Simulation summary

Within harmonic transition-state theory on r²SCAN+rVV10//rev-vdW-DF2, the reaction TiCpCl3* + Al* → TiCpCl2* + AlCl* on Al-terminated Al3Ti(110) (remark: the same calculation in rev-vdW-DF2 missed its lab check on barriers; may include the slab's own magnetism; a lower path, on which other bonds change too, may exist) is found to have a log10 of the reverse reaction rate per site in s⁻¹ at unit coverages and 300 °C of -3.1.

the reaction Co(iPr-dad)2* → Co(CH3CH(CH3)NCHCNCH(CH3)CH3)(iPr-dad)* + H* on Si-terminated CoSi2(111) (iPr-dad: 1,4-diisopropyl-1,4-diazabutadiene) was studied in harmonic transition-state theory on r²SCAN+rVV10//rev-vdW-DF2 (remark: the same calculation in rev-vdW-DF2 missed its lab check on barriers; close to its periodic image, so may depend on the cell's size), where its log10 of the reverse reaction rate per site in s⁻¹ at unit coverages and 300 °C equals -17.1.